Calculated properties

Within LDA on r2SCAN+rVV10 geometries, a free-standing (-101) film of 8 cation layers cut from monoclinic (P21/c) ZrO2 (with 3 H2O taken up on each face per 35 Å² cell) (remark: not checked against measurements) is found to have an energy above the monoclinic bulk (space group P21/c), with H2O referenced to the free molecule at 0 K of -184.0 meV per cation.

an antipolar Pbca Hf0.5Zr0.5O2 (100) slab in vacuum (6 cation layers) (hkl relative to a 10.0 Å × 5.2 Å × 5.1 Å cell, alternating Hf and Zr cation planes, each surface covered with 2 H2O per 27 Å² cell) was studied in LDA on r2SCAN+rVV10 geometries (remark: not checked against measurements), where its energy above the monoclinic bulk (space group P21/c), with H2O referenced to the free molecule at 0 K equals -94.0 meV per cation and its energy of the parent bulk crystal relative to the bulk monoclinic (P21/c) phase equals 26.8 meV per cation.

Within r2SCAN on r2SCAN+rVV10 geometries, a nonpolar o-phase (Pbcn) HfO2 (100) film with 6 layers of metal ions and vacuum on both sides (H2O adsorbed on both surfaces at 2 per 30 Å² each, indexed to lattice parameters 4.9, 5.7 and 5.2 Å) (remark: not checked against measurements) is found to have an energy above the monoclinic bulk (space group P21/c), with H2O referenced to the free molecule at 0 K of 68.0 meV per cation and an energy of the parent bulk crystal relative to the bulk monoclinic (P21/c) phase of 92.7 meV per cation.